Computed values

Crystal, Case, Method, Remark, Mean electronic dielectric constant
tetragonal (P42/nmc) ZrO2 with Gd on 6.25% of the cation sites and compensating vacancies on 1.56% of the O sites, "clamped to the polar phase's (001) plane at +1% biaxial strain, in its own lowest orientation, one quasi-random Zr30Gd2O63 cell", PBEsol, "not checked against measurements; the tetragonal cell is distorted, and is tetragonal only on average", 5.18
cation-codoped polar orthorhombic Hf0.5Zr0.5O2 containing Sc (3.12% of cation sites) and Ta (3.12% of cation sites), "unstressed, disorder represented by a single Hf15Zr15ScTaO64 quasirandom cell", r2SCAN+rVV10, not checked against measurements, 4.92
charge-compensated Zn-doped tetragonal ZrO2 (P42/nmc) with Zn on 3.12% of cation sites and vacancies on 1.56% of O sites, "unstressed, disorder represented by a single Zr31ZnO63 quasirandom cell", r2SCAN+rVV10, not checked against measurements, 5.06
monoclinic (P21/c) ZrO2 with Y on 3.12% of the cation sites and V on 3.12% of the cation sites, "stress-free, one quasi-random Zr30YVO64 cell", r2SCAN+rVV10, not checked against measurements, 4.96
HfO2 in the tetragonal P42/nmc phase with 25% tin substitution on the cation sublattice, "unstressed, disorder represented by a single Hf24Sn8O64 quasirandom cell", PBEsol, "not checked against measurements; the tetragonal cell is distorted, and is tetragonal only on average", 5.06
charge-compensated Fe-doped tetragonal ZrO2 (P42/nmc) with Fe on 6.25% of cation sites and vacancies on 1.56% of O sites, "unstressed, disorder represented by a single Zr30Fe2O63 quasirandom cell", HSE06, "not checked against measurements; the cell is held, and may deform if free", 4.74
monoclinic (P21/c) Hf0.5Zr0.5O2 with Yb on 12.5% of the cation sites and compensating vacancies on 3.12% of the O sites, "stress-free, one quasi-random Hf14Zr14Yb4O62 cell", r2SCAN, not checked against measurements, 4.53
monoclinic (P21/c) HfO2 with Si on 18.8% of the cation sites, "stress-free, one quasi-random Hf26Si6O64 cell", r2SCAN+rVV10, not checked against measurements; the monoclinic phase is strongly distorted, 4.38
"polar orthorhombic (Pca2_1) HfO2, Al on 6.25% of cation sites, Ce on 3.12% of cation sites, compensating O vacancies on 1.56% of O sites", "unstressed, disorder represented by a single Hf29Al2CeO63 quasirandom cell", r2SCAN+rVV10, not checked against measurements, 4.74
charge-compensated Y-doped tetragonal HfO2 (P42/nmc) with Y on 6.25% of cation sites and vacancies on 1.56% of O sites, "in-plane cell vectors of the polar phase's (001) plane scaled by 0% biaxial strain, own orientation of lowest energy, one special quasi-random Hf30Y2O63 cell", r2SCAN+rVV10, "not checked against measurements; the tetragonal cell is distorted, and is tetragonal only on average", 4.66
tetragonal (P42/nmc) HfO2 co-doped with 3.12 at.% Si and 3.12 at.% Sn (cation basis), "unstressed, disorder represented by a single Hf30SiSnO64 quasirandom cell", LDA, "not checked against measurements; the tetragonal cell is distorted, and is tetragonal only on average", 5.10
Ge-doped monoclinic Hf0.25Zr0.75O2 (P21/c) with 6.25% of cation sites substituted, "unstressed, disorder represented by a single Zr23Hf7Ge2O64 quasirandom cell", HSE06, not checked against measurements, 4.43
6.25 cat.% La + 6.25 cat.% Al co-doped tetragonal ZrO2 (P42/nmc) with compensating O vacancies on 3.12% of O sites, "unstressed, disorder represented by a single Zr28La2Al2O62 quasirandom cell", HSE06, "not checked against measurements; the tetragonal cell is distorted, and is tetragonal only on average", 4.57
"Pca2₁ ZrO2 with Ce on 12.5% of cation sites, the dopants filling neighbouring cation planes one after another along b", Zr28Ce4O64 cell at its equilibrium lattice parameters, PBEsol, not checked against measurements, 5.82
tetragonal (P42/nmc) HfO2 co-doped with 6.25 at.% Al and 6.25 at.% Nb (cation basis), "in-plane cell vectors of the polar phase's (001) plane scaled by +2% biaxial strain, own orientation of lowest energy, one special quasi-random Hf28Al2Nb2O64 cell", r2SCAN+rVV10, "not checked against measurements; the tetragonal cell is distorted, and is tetragonal only on average", 4.64
tetragonal (P42/nmc) Hf0.5Zr0.5O2 with S on 3.12% of the anion sites, "stress-free, one quasi-random Hf16Zr16O62S2 cell", r2SCAN+rVV10, "not checked against measurements; the tetragonal cell is distorted, and is tetragonal only on average; the cell is held, and may deform if free", 5.07
charge-compensated In-doped tetragonal HfO2 (P42/nmc) with In on 18.8% of cation sites and vacancies on 4.69% of O sites, "unstressed, disorder represented by a single Hf26In6O61 quasirandom cell", r2SCAN, "not checked against measurements; the tetragonal cell is distorted, and is tetragonal only on average", 4.64
monoclinic (P21/c) Hf0.5Zr0.5O2 with Lu on 12.5% of the cation sites and Nb on 12.5% of the cation sites, "stress-free, one quasi-random Hf12Zr12Lu4Nb4O64 cell", LDA, not checked against measurements, 5.32
tetragonal Hf0.5Zr0.5O2 in P42/nmc with Ge at 3.12% of the cation sites and uncompensated O vacancies at 3.12% of the O sites, "unstressed, disorder represented by a single Zr16Hf15GeO62 quasirandom cell", LDA, not checked against measurements, 5.87
charge-compensated Y-doped tetragonal Hf0.5Zr0.5O2 (P42/nmc) with Y on 6.25% of cation sites and vacancies on 1.56% of O sites, "in-plane cell vectors of the polar phase's (111) plane scaled by 0% biaxial strain, own orientation of lowest energy, one special quasi-random Hf15Zr15Y2O63 cell", PBEsol, not checked against measurements, 5.30
Pca2₁ ZrO2 with 3.12% La on cation sites and 1.56% F on anion sites, "unstressed, disorder represented by a single Zr31LaO63F quasirandom cell", LDA, not checked against measurements, 5.45
Hf0.5Zr0.5O2 in the tetragonal P42/nmc phase with 18.8% tin substitution on the cation sublattice, "unstressed, disorder represented by a single Hf13Zr13Sn6O64 quasirandom cell", r2SCAN+rVV10, not checked against measurements, 4.80
cation-codoped polar orthorhombic ZrO2 containing Ga (6.25% of cation sites) and Nb (6.25% of cation sites), "unstressed, disorder represented by a single Zr28Ga2Nb2O64 quasirandom cell", LDA, not checked against measurements, 5.57
"tetragonal (P42/nmc) HfO2 with Zr on 75% of the cation sites, with the dopants filling adjacent cation planes in turn, normal to the polar phase's c axis", "stress-free, Zr24Hf8O64 cell", r2SCAN, not checked against measurements, 4.99